{"compound": "KBeP", "space_group": "Pnma", "method": "r²SCAN", "average volume of potassium atoms by Bader partitioning [Å^3]": 22.1, "average volume of beryllium atoms by Bader partitioning [Å^3]": 2.7, "average volume of phosphorus atoms by Bader partitioning [Å^3]": 43.1}
{"compound": "Fr2Cu2F7", "space_group": "No. 12", "method": "r²SCAN", "effective valence band density of states (300 K) [cm⁻³]": 6.5e+20, "VB1–VB2 splitting in the spin channel of the VBM [eV]": 0.12, "energy offset to the valence-band maximum of the other spin channel [eV]": 0.01}
{"compound": "BaNdInO4", "space_group": "No. 14", "method": "r²SCAN", "hole band mass in a direction inclined at 2° to [001] [m₀]": 1.2, "b-axis hole mass mh,b [m₀]": 1.6, "hole effective mass at 2° from the a* axis [m₀]": 6.5}
{"compound": "Ag2Te3S", "space_group": "Cc", "method": "r2SCAN+rVV10", "average volume of silver atoms by Bader partitioning [Å^3]": 21.1, "average volume of tellurium atoms by Bader partitioning [Å^3]": 30.0, "average volume of sulfur atoms by Bader partitioning [Å^3]": 24.4}